{"formula": "W₃Ti₂", "sg": "C2/m", "xc": "EAM (force field)", "GH [GPa]": 92.02, "VRH-averaged elastic modulus E [GPa]": 237.7}
{"formula": "HfTi2N3", "sg": "P-3m1", "case": "-1% uniaxial strain along [0001]", "xc": "GGA-PBEsol", "unit cell dimension a [angstrom]": 3.068, "lattice parameter c [angstrom]": 7.349, "volumetric mass density [g/cm^3]": 8.769, "average nearest-neighbor distance [angstrom]": 2.140, "minimum first-shell coordination distance d_min of N [angstrom]": 2.114, "longest N bond length in the first coordination shell [angstrom]": 2.195}
{"formula": "TaNbB2", "sg": "Pm", "xc": "rSCAN", "near-Fermi-level density of states (DOS, window half-width ≈ 0.4 eV) [states/eV per atom]": 0.205}
{"formula": "HfZrTi2O8", "sg": "C222", "case": "-3% uniaxial strain along [010]", "xc": "GGA-PBE", "calculated minimum direct band gap [eV]": 2.103}